Calculated properties

Within ωB97X-D3(BJ), gaseous TiH2Cl2 is found to have a total dipole moment of 0.38 D.
Within HSE06 on r2SCAN geometries, an O atom (neighbours Ga at 1.90 Å (which has 4 O), Ga at 1.90 Å (3 O), Ga at 1.97 Å (5 O); 2.42 Å from the defect) at an O vacancy holding one H (charge -1; as H on metal; the missing O was bonded to 3 Ga; nearest metals Ga at 1.7 Å, Ga at 1.8 Å, Ga at 2.2 Å, In at 3.2 Å and Ga at 3.4 Å) in amorphous In-Ga mixed oxide with a molar In-to-Ga ratio of 1:5 (remark: such values missed their lab check; a learned potential made the glass; metals trap two of the electrons, and in HSE06 such forms are almost never as stable as charge +1) is found to have a ¹⁷O C_Q of 6.49 MHz and a quadrupolar asymmetry parameter ηQ of 0.67.
Within HSE06 (relaxed in HSE06), amorphous InGaZnO4 (quenching rate = 270 K/ps) with one O atom replaced by Cl (at an O site originally bonded to Ga at 1.84 Å, Zn at 2.05 Å, In at 2.14 Å, Zn at 2.18 Å, Fermi level at the conduction band minimum, against ½Cl2 and ½O2) (remark: a learned potential made the glass; not checked against measurements; one site in one model; includes a lasting rearrangement of the glass) is found to have a defect formation energy, q = +1 of 2.19 eV.
the sublimation Nb2(C3H9NSi)2(NMe2)6(s) → Nb2(C3H9NSi)2(NMe2)6(g) (C3H9NSi has SMILES C[Si](C)(C)[N-2]) (molecular crystal, space group P-1, 6 formula units per primitive cell, hypothetical packing copied from the Ta analogue) was studied in rev-vdW-DF2 (remark: this method missed its lab check on differences between like compounds; this functional's sublimation energies depend on the pseudopotentials), where its static energy of sublimation ΔE_sub, phonons and molecular vibrations excluded equals 137.6 kJ mol⁻¹, its subl. enthalpy (298 K, ΔE_static − 2RT approximation) equals 132.7 kJ mol⁻¹, its cohesive energy of the crystal relative to unrelaxed molecules equals 141.6 kJ mol⁻¹ and its negative of the intramolecular strain energy in the crystal equals -3.9 kJ mol⁻¹.
Ir-on-Ir(211) thermal ALD (Ir(hfac)(CO)2 → NH3) (doses: 10 Pa for 2 s then 100 Pa for 10 s, with 5 s purges, hfac: hexafluoroacetylacetonate) was studied in a mean-field microkinetic model on RPBE//rev-vdW-DF2 (worse than guessing on published processes) (remark: this model missed its lab check; every site acts as a step edge in the model; the precursor already loosens a ligand as it lands; the model has no sink for the precursor's carbon, so any that stays limits growth; self-limited growth, with solid C favoured), where its net Ir deposition per ALD cycle at 200 °C equals 0.53 atoms/nm².
Within r2SCAN meta-GGA, W substitution for Si at the (114)[1-10] symmetric tilt GB in C11b-type MoSi2 (one solute atom per 0.81 nm²) (remark: not checked against measurements) is found to have a minimum segregation energy over all sites, relative to a substitutional site in bulk MoSi2 (negative if bound) of -2.86 eV.
Within HSE06 (partly with r2SCAN force constants) + T-matrix and Boltzmann transport, a Mo substitutional in Si (charge -1, 1 unpaired electron, no free-carrier scattering, 1e20 defects/cm³) (remark: the same calculation in r2SCAN missed its lab check on dopants that give free carriers; leaves out scattering by the defect's spin or reorientation; from a small supercell, whose images affect the defect strongly; the force constants are rough) is found to have a reduction in lattice thermal conductivity at room temperature of 56 % and an increase in inverse thermal conductivity at room temperature of 7.3 m K/kW.
A C atom (bonded to 2 H, C and Al, and to Ti of the surface) of intact adsorbed AlEt3 on bare anatase TiO2(101) (coverage 0.86 per nm²) was studied in r2SCAN ΔSCF on r2SCAN+rVV10 geometries (remark: not checked against measurements; at best metastable, as a reacted form is lower), where its C 1s CLS (ref. C bonded to 2 H, C and Al in AlEt3 gas) equals -0.61 eV, its initial-state effect on the C 1s BE shift, referenced to C with 2 H, C and Al neighbours in gas-phase triethylaluminium equals 1.04 eV and its core-hole screening contribution to the C 1s BE shift, referenced to C bonded to 2 H, C and Al in gaseous Al(C2H5)3 equals -1.65 eV.
The V_O–C complex in RuO2 (P42/mnm, no. 136) (C next to 3 Ru, including the vacancy's formation, C taken from CH4 with release of H2, removed O referred to the pure element) was studied in RPBE on rescaled r2SCAN geometries (remark: not checked against measurements; run without spin, though r2SCAN would give the crystal moments), where its energy of solution ΔE_sol (ZPE not included) equals 4.62 eV and its energy of dissolution (r2SCAN ZPVE included) equals 4.07 eV.
Ga on Al's site next to a vacancy of N in wurtzite AlN (P63mc) (net spin 1 μB at charge +2 and 0 μB at charge +1) was studied in r2SCAN meta-GGA (remark: such values missed their lab check), where its Franck–Condon energy EFC in final charge state +2, from the ground-state geometry of initial charge state +1 equals 0.95 eV, its Huang–Rhys factor for lattice relaxation after the charge-state change +1 → +2, evaluated in charge state +2 equals 31, its effective vibrational quantum ħΩ at charge +2 along the generalized coordinate Q between charge states +2 and +1 equals 26 meV, its Franck–Condon energy EFC in final charge state +1, from the ground-state geometry of initial charge state +2 equals 1.15 eV, its Huang–Rhys factor for lattice relaxation after the charge-state change +2 → +1, evaluated in charge state +1 equals 30 and its effective vibrational quantum ħΩ at charge +1 along the generalized coordinate Q between charge states +2 and +1 equals 33 meV.
Within r2SCAN+rVV10, a freestanding ZrO2 membrane with (111) faces and 6 cation layers, derived from the polar oIII polymorph (Pca2_1) (polar axis c, with 1 × (OH⁻ added on the positive face and H⁺ added on the negative face), doped with 2 N for O and 1 O vacancy per 46 Å² cell, dopants in the middle layers) (remark: not checked against measurements; the doped film is only metastable; sensitive to the arrangement of H; its sign can depend on which middle layer the dopants took) is found to have a change in vacuum-level discontinuity on dopant incorporation (surface with positive polarization charge minus surface with negative polarization charge) of 0.18 eV.
the reactant complex of the gas-phase ligand exchange Ir(EtCp)(cod) + AlH3 → IrH(cod) + AlH2(EtCp) (singlet; cod: 1,5-cyclooctadiene) was studied in ωB97X-D3(BJ), where its scissile Ir–C bond distance equals 2.19 Å, its Ir–C Mayer BO (bond cleaved in the reaction) equals 2.02, its scissile Al–H bond distance equals 1.61 Å, its Al–H Mayer BO (bond cleaved in the reaction) equals 0.95, its d(Ir–H) for the bond formed by the reaction equals 3.44 Å and its Ir–H Mayer BO (bond made in the reaction) equals 0.00.
CH3O-precovered (3.9 nm⁻²), Si-terminated NbSi2(10-12) with adsorbed SiH3N(CH3)2 (1.53 nm² cell) was studied in r2SCAN+rVV10//rev-vdW-DF2 (remark: the same calculation in rev-vdW-DF2 missed its lab check on clean surfaces; an adsorbed state may be short-lived; it may split as it lands), where its adsorption energy relative to that on the clean surface (positive = destabilized) equals 0.69 eV.
Within HSE06 hybrid DFT, the Ti–vacancy complex (Ti(Si)–V(N)) in beta-Si3N4 (P63/m, no. 176) (in its lowest form at each charge) (remark: the supercell may bias an open shell's anisotropy; not checked against measurements) is found to have a formation energy change ΔE_form of the defect in charge state 0 for a -1.5% hydrostatic change in cell volume of 22 meV, a formation energy change ΔE_form of the defect in charge state 0 for a +1.5% hydrostatic change in cell volume of -38 meV, a ΔE_form (-2% biaxial strain, (001) plane, q = 0) of -98 meV, a ΔE_form (+2% biaxial strain, (001) plane, q = 0) of -78 meV, an E_form(ε = -1%) − E_form(ε = 0), uniaxial σ ∥ [100], q = 0, lowest-energy orientation of -32 meV and an E_form(ε = +1%) − E_form(ε = 0), uniaxial σ ∥ [100], q = 0, lowest-energy orientation of -29 meV.
Sb_3 cluster on the clean GaAs(110) surface (lowest form found, unreacted with the surface) was studied in r2SCAN+rVV10 (remark: this method missed its lab check), where its Eb/n relative to isolated adatoms (positive = attractive) equals 0.62 eV, its energy required to detach a single atom from the cluster onto the bare surface as an isolated adatom equals 1.01 eV and its binding energy per atom relative to free atoms (positive = bound) equals 2.53 eV.
Within r2SCAN+rVV10, GaN(10-10) passivated by one OH on each outermost Ga and one H on each outermost N, with 8.1 HF per nm² adsorbed (0.99 nm² cell) (remark: a rebuilt layer, which a real surface needn't reach) is found to have a mean Bader charge before modification of surface O bonded to 1 H of the added atoms of -1.26 e and a mean atoms-in-molecules (AIM) Bader charge after the modification for surface O having 1 added H in its coordination shell of -1.24 e.